With r2SCAN+rVV10, we obtain for a gain peak (mostly the O-H stretch of weakly hydrogen-bonded OH bonded to Si; the higher in wavenumber of 2 such) in the infrared difference spectrum (after less before, reacting groups only, field normal to the surface, 20 cm-1 line width) of the step O-SiMe3* + AlCl3 → O-AlCl2* + SiMe3Cl (earlier: SiMe3(NMe2) binds at O-H and loses NMe2 as HNMe2) on α-cristobalite SiO2(101) surface with 4.9 single silanol groups per nm² (1.6 nm² surface cell) (remark: such values missed their lab check in r2SCAN+rVV10; the product may have lower forms) a ν̃_harm of 3739 1/cm.